Calculated properties

We ran r2SCAN+U on LiCrSiO4 (Imma) and found that its calculated electronic band gap is 3.60 eV.
We ran HSE06 on Zn2PtO4 (Imma) and found that its calculated smallest valence-to-conduction band separation at the same k-point is 2.75 eV and its calculated band gap including spin-orbit coupling is 2.44 eV.
We ran r2SCAN+rVV10 on CsRh4Zn2As2 (P4/mmm) and found that its specific surface energy of the easiest face in its most favourable termination is 0.02 J m-2 and its Φ (lowest-energy face, lowest-energy termination) is 2.09 eV.
We ran r2SCAN+rVV10 on NaCaSbTe3 (Imm2) and found that its crystallographic density D_x is 5.03 g/cc, its formation energy ΔE_cp relative to the most competing phases is 39 meV/atom and its E_coh per atom is 3.23 eV atom⁻¹.
When PaCo2Al (Fm-3m) is calculated with r²SCAN, the magnetization M is 0.51 μ_B/atom.
We ran r2SCAN+rVV10 on K4NiPtC4 (P-3m1) and found that its modulus of rigidity (G) is 19 GPa and its modulus of elasticity in tension is 50 GPa.
When Sr2CuPaO6 (P21/c) is calculated with r²SCAN, the crystallographic density D_x is 6.47 g/cc, the formation energy ΔE_cp relative to the most competing phases is 71 meV/atom and the E_coh per atom is 5.86 eV atom⁻¹.
When the (011) surface of Y12AgNb3O28 (P2) is calculated with r²SCAN (remark: may be polar), the specific surface energy is 1.14 J m-2.
We ran r²SCAN on CsPt5SnTe2 (P4/mmm) and found that its V/N is 23.2 A^3/atom.
When ordered Cs0.75K0.25Au (P4/mmm) is calculated with r2SCAN+rVV10, the V/N is 34.7 A^3/atom.
We ran r²SCAN on KBiTe2 (C2/c) and found that its crystallographic density D_x is 5.11 g/cc, its formation energy ΔE_cp relative to the most competing phases is 56 meV/atom and its E_coh per atom is 2.60 eV atom⁻¹.
We ran r²SCAN on W2Mo3Si3 (I4/m) and found that its modulus of rigidity (G) is 134 GPa and its modulus of elasticity in tension is 345 GPa.
When ordered In0.75Al0.25Sb0.5As0.5 (Pm) is calculated with r2SCAN+rVV10, the E_f is -0.30 eV atom⁻¹.
When Cs3SbO4 (Pmmn) is calculated with r2SCAN+rVV10, the crystallographic density D_x is 4.94 g/cc, the formation energy ΔE_cp relative to the most competing phases is 6 meV/atom and the E_coh per atom is 3.83 eV atom⁻¹.
When chalcopyrite AgAlS2 (I-42d) is calculated with r2SCAN's harmonic phonons, and in part a learned potential's expansion of a structure that it relaxed and DFT didn't, the zero-point correction to E_g calculated with r2SCAN phonons is -156 meV, the vibrational correction to the static bandgap at room temperature from r2SCAN lattice dynamics is -246 meV and the slope of E_g(T) near 300 K with phonons from r2SCAN is -0.503 meV/K.
We ran r²SCAN on the (0001) surface of Sc2ZrTlP2S2 (P63/mmc) and found that its E_ad (intact H2, r2SCAN) is -0.06 eV.